At the HISS level, the (10-10) surface of Ca3ZnAl3Ge2 (P-62m) (6.0 Å film) shows a theoretical band gap of 0.00 eV.